Computed values

Compound; Symmetry; Functional; Remark; Maximum zone-center phonon frequency (no LO-TO splitting) [cm^-1]
CuSn2As3; Cc, no. 9; DFT-PBEsol; without LO-TO splitting; 246
AgSn2Bi; P21/m; PET-OMAD-S (machine-learned potential); without LO-TO splitting; 124
LaGa3; C2/m, no. 12; DFT-PBEsol; without LO-TO splitting; 241
Pt2PdNi6; P4_2/mnm, no. 136; DFT-PBEsol; without LO-TO splitting; 260